Calculated properties

Calculations on Sn$_2$Au$_2$Sr (space group C2/m) with r²SCAN yield an absorptive part of the interband relative permittivity at 3 eV of 13 and an absorptive part of the interband relative permittivity at 5 eV of 5.2.